Computed values

| compound | symmetry | system | method | mean outward shift of the defect site's first shell of neighbours [Å] | largest shift of a host atom [Å] |
|---|---|---|---|---|---|
| Au5Ag4Zn4 | P-1 | neutral Ag-on-Au antisite (next to 3 Ag, 4 Au and 5 Zn), 26-atom cell | r2SCAN | 0.003 | 0.055 |
| Sr2Pt3AuAs4 | P-4m2 | neutral Sr-on-Pt antisite (4-fold site), 40-atom cell | r2SCAN | 0.270 | 0.276 |